When Cl2Gd2O7Ta2 (C2/m, No. 12) is calculated with DFT (r2SCAN), the average QTAIM charge of Gd is 2.19 e, the average QTAIM charge of Ta is 3.03 e, the average QTAIM charge of O is -1.28 e and the average QTAIM charge of Cl is -0.74 e.
When Ba2Ga3MgPd4 (P-4m2, No. 115) is calculated with DFT (r2SCAN), the average QTAIM charge of Ba is 1.25 e, the average QTAIM charge of Mg is 1.45 e, the average QTAIM charge of Pd is -1.06 e and the average QTAIM charge of Ga is 0.10 e.
We ran DFT (r2SCAN) on Ag2Ba2NiO2Se2 (I4/mmm, No. 139) and found that its average QTAIM charge of Ag is 0.25 e, its average QTAIM charge of Ba is 1.47 e, its average QTAIM charge of Ni is 1.11 e, its average QTAIM charge of O is -1.35 e and its average QTAIM charge of Se is -0.93 e.
We ran r2SCAN+rVV10 on Sb5SnY8 (I-4, No. 82) and found that its average QTAIM charge of Y is 1.50 e, its average QTAIM charge of Sn is -2.14 e and its average QTAIM charge of Sb is -1.97 e.
When Zn2FeRh3O8 (R-3m) is calculated with r2SCAN+U, the average QTAIM charge of Zn is 1.34 e, the average QTAIM charge of Fe is 1.91 e, the average QTAIM charge of Rh is 1.36 e and the average QTAIM charge of O is -1.08 e.
When Br6Cs2RbSc (Pmmn, No. 59) is calculated with r2SCAN+rVV10, the average QTAIM charge of Cs is 0.87 e, the average QTAIM charge of Rb is 0.84 e, the average QTAIM charge of Sc is 1.94 e and the average QTAIM charge of Br is -0.75 e.
We ran DFT (r2SCAN) on Al5Ta (P6_322, No. 182) and found that its average QTAIM charge of Ta is -0.96 e and its average QTAIM charge of Al is 0.19 e.
When Sc4Pt5Al (P4/mmm) is calculated with DFT (r2SCAN), the average QTAIM charge of Sc is 1.69 e, the average QTAIM charge of Pt is -1.74 e and the average QTAIM charge of Al is 1.96 e.
When Pd2Au3Al2 (C2/m) is calculated with DFT (r2SCAN), the average QTAIM charge of Pd is -0.85 e, the average QTAIM charge of Au is -0.70 e and the average QTAIM charge of Al is 1.90 e.
We ran DFT (r2SCAN) on NbRuSn (P-62m, No. 189) and found that its average QTAIM charge of Nb is 1.02 e, its average QTAIM charge of Ru is -1.01 e and its average QTAIM charge of Sn is -0.01 e.
We ran DFT (r2SCAN) on AuGa4Ge3Sr2 (P-4m2, No. 115) and found that its average QTAIM charge of Sr is 1.42 e, its average QTAIM charge of Au is -1.10 e, its average QTAIM charge of Ga is 0.07 e and its average QTAIM charge of Ge is -0.68 e.
When Br5Na2Sb (C2, No. 5) is calculated with r2SCAN+rVV10, the average QTAIM charge of Na is 0.87 e, the average QTAIM charge of Sb is 1.43 e and the average QTAIM charge of Br is -0.63 e.
We ran DFT (r2SCAN) on Bi4InPd15 (P4/mmm, No. 123) and found that its average QTAIM charge of Pd is -0.23 e, its average QTAIM charge of In is 0.82 e and its average QTAIM charge of Bi is 0.67 e.
We ran r2SCAN+rVV10 on MgMo6Te6 (C2/m, No. 12) and found that its average QTAIM charge of Mg is 1.62 e, its average QTAIM charge of Mo is 0.45 e and its average QTAIM charge of Te is -0.72 e.
When B2O5Sn2 (P1, No. 1) is calculated with DFT (r2SCAN), the average QTAIM charge of Sn is 1.43 e, the average QTAIM charge of B is 2.43 e and the average QTAIM charge of O is -1.54 e.
When CoNiSb4 (P2/m) is calculated with DFT (r2SCAN), the average QTAIM charge of Co is -0.27 e, the average QTAIM charge of Ni is -0.30 e and the average QTAIM charge of Sb is 0.14 e.